At the DFT-LDA level, PtPd3 (P-6m2) (at 2 GPa) shows a computed band gap of 0.00 eV.
At the PBEsol+D3(BJ) level, KCd4P3 (potassium cadmium phosphide) (R-3m) ((0001) biaxial strain, ε = -3%) (remark: doubtful: the gap is so narrow that the bands may be crossed or inverted) shows a computed band gap of 0.12 eV.